Simulation summary

formula  symmetry  system  method  result
BaSr₄O₅  No. 12  -  PBEsol, with HSE06's band energies  acoustic-phonon resistivity share ρac/ρ for electrons (nearest 5%) 0.00 %; electron transport relaxation time τe 16 fs; electron mobility along the highest-mobility axis (full matrix elements) 64 cm² V⁻¹ s⁻¹; abs(S) at ne = 10¹⁸ cm⁻³ (same model) 440 μV K⁻¹; electron density-of-states effective mass (HSE06) 0.73 m_0; μ(m*_DOS/m0)^(3/2) for electrons 33 cm² V⁻¹ s⁻¹
ZnSnAsP  No. 24  -  PBEsol, with HSE06's band energies  acoustic-phonon resistivity share ρac/ρ for electrons (nearest 5%) 5 %; electron transport relaxation time τe 480 fs; electron mobility along the highest-mobility axis (full matrix elements) 11000 cm² V⁻¹ s⁻¹; abs(S) at ne = 10¹⁸ cm⁻³ (same model) 140 μV K⁻¹; electron density-of-states effective mass (HSE06) 0.08 m_0; μ(m*_DOS/m0)^(3/2) for electrons 220 cm² V⁻¹ s⁻¹
CsAsCl₄  No. 4  -  PBEsol, with HSE06's band energies  acoustic-phonon resistivity share ρac/ρ for electrons (nearest 5%) 5 %; electron transport relaxation time τe 1 fs; electron mobility along the highest-mobility axis (full matrix elements) 6 cm² V⁻¹ s⁻¹; abs(S) at ne = 10¹⁸ cm⁻³ (same model) 680 μV K⁻¹; electron density-of-states effective mass (HSE06) 6.93 m_0; μ(m*_DOS/m0)^(3/2) for electrons 39 cm² V⁻¹ s⁻¹
AgCuGa₂O₄  No. 187  -  PBEsol, with HSE06's band energies  acoustic-phonon resistivity share ρac/ρ for electrons (nearest 5%) 10 %; electron transport relaxation time τe 56 fs; electron mobility along the highest-mobility axis (full matrix elements) 260 cm² V⁻¹ s⁻¹; abs(S) at ne = 10¹⁸ cm⁻³ (same model) 340 μV K⁻¹; electron density-of-states effective mass (HSE06) 0.47 m_0; basal-plane electron mobility (tetragonal, trigonal or hexagonal crystal) 180 cm² V⁻¹ s⁻¹
HgCd₂S₃  No. 9  -  PBEsol, with HSE06's band energies  acoustic-phonon resistivity share ρac/ρ for electrons (nearest 5%) 0.00 %; electron transport relaxation time τe 53 fs; electron mobility along the highest-mobility axis (full matrix elements) 660 cm² V⁻¹ s⁻¹; abs(S) at ne = 10¹⁸ cm⁻³ (same model) 210 μV K⁻¹; electron density-of-states effective mass (HSE06) 0.14 m_0; μ(m*_DOS/m0)^(3/2) for electrons 32 cm² V⁻¹ s⁻¹
CuGa₃P₂Se₂  No. 115  -  PBEsol, with HSE06's band energies  acoustic-phonon resistivity share ρac/ρ for electrons (nearest 5%) 5 %; electron transport relaxation time τe 170 fs; electron mobility along the highest-mobility axis (full matrix elements) 1800 cm² V⁻¹ s⁻¹; abs(S) at ne = 10¹⁸ cm⁻³ (same model) 230 μV K⁻¹; electron density-of-states effective mass (HSE06) 0.16 m_0; basal-plane electron mobility (tetragonal, trigonal or hexagonal crystal) 1800 cm² V⁻¹ s⁻¹
CuMg2AlSe4  I-4  carriers: electrons  PBEsol, with HSE06's band energies  acoustic-phonon resistivity share ρac/ρ for electrons (nearest 5%) 5 %; electron density-of-states effective mass (HSE06) 0.19 m_0
Sr₂BeO₃  No. 64  -  PBEsol, with HSE06's band energies  acoustic-phonon resistivity share ρac/ρ for electrons (nearest 5%) 5 %; electron transport relaxation time τe 10 fs; electron mobility along the highest-mobility axis (full matrix elements) 36 cm² V⁻¹ s⁻¹; abs(S) at ne = 10¹⁸ cm⁻³ (same model) 400 μV K⁻¹; electron density-of-states effective mass (HSE06) 0.70 m_0; μ(m*_DOS/m0)^(3/2) for electrons 16 cm² V⁻¹ s⁻¹